DFT results

Within transition-state theory on HSE06-D3(BJ)//r²SCAN+rVV10, tetrakis(ethylmethylamido)hafnium adsorbed on (-111) facet of monoclinic HfO2 bearing 2.3 terminal and 6.9 bridging chlorine atoms per square nanometer (1.31 nm² surface unit cell) (remark: not checked against measurements; includes the strain of a crowded layer) is found to have a molecular desorption activation energy from the local Arrhenius slope at 250 °C of 0.90 eV, a log10 of the first-order rate constant for molecular desorption in s⁻¹ at 150 °C of 8.4, a log10 of the first-order rate constant for molecular desorption in s⁻¹ at 250 °C of 10.5, a log10 of the first-order rate constant for molecular desorption in s⁻¹ at 350 °C of 11.9 and a log10 of the first-order rate constant for molecular desorption in s⁻¹ at 450 °C of 12.9. Within transition-state theory on rev-vdW-DF2//r²SCAN+rVV10, H2O adsorbed on a full inhibitor layer of CF3COOH (bound by CF3COOH + OH* → C2O2F3* + H2O; 3.4 per nm²) on amorphous SiO2 surface bearing 4.1 OH groups per nm² (1.45 nm² surface unit cell) (remark: r2SCAN+rVV10 missed its lab check on layers' densities and losses; one patch of a glass that a learned potential made; the slab has a lower form) is found to have a molecular desorption activation energy from the local Arrhenius slope at 250 °C of 0.45 eV, a log10 of the first-order rate constant for molecular desorption in s⁻¹ at 150 °C of 10.5, a log10 of the first-order rate constant for molecular desorption in s⁻¹ at 250 °C of 11.6, a log10 of the first-order rate constant for molecular desorption in s⁻¹ at 350 °C of 12.3 and a log10 of the first-order rate constant for molecular desorption in s⁻¹ at 450 °C of 12.7.